First-principles data

[transition-state theory on HSE06-D3(BJ)//r2SCAN+rVV10] OH-terminated α-cristobalite SiO₂(101) with 4.9 OH nm⁻² as single silanols, reaction O-W(NtBu)2(NMe2)* + N2H4 → O-W(NtBu)2(NHNH2)* + HNMe2 (co-reactant's ligand exchange; following O-H* + W(NtBu)2(NMe2)2 → O-W(NtBu)2(NMe2)* + HNMe2; the grafted W is bonded to one O of the surface), slab area 1.63 nm² per cell (remark: r2SCAN+rVV10 missed its lab check on barriers; a higher saddle may lie on the way; a lower path may exist): log10 k for the surface reaction of the adsorbed reactant (k in s⁻¹, 300 °C) = 3.0, log10 k for the surface reaction of the adsorbed reactant (k in s⁻¹, 400 °C) = 4.5
[transition-state theory on r2SCAN+rVV10] β-Si3N4(0001) with 6.0 NH2 and 6.0 NH per nm², reaction N-H* + PO(OMe)3 → N-PO(OMe)2* + MeOH (first ligand exchange), 1.50 nm² cell (remark: this method missed its lab check on barriers): log10 k for the surface reaction of the adsorbed reactant (k in s⁻¹, 100 °C) = -9.3, log10 k for the surface reaction of the adsorbed reactant (k in s⁻¹, 200 °C) = -4.8, log10 k for the surface reaction of the adsorbed reactant (k in s⁻¹, 300 °C) = -1.9, log10 k for the surface reaction of the adsorbed reactant (k in s⁻¹, 400 °C) = 0.2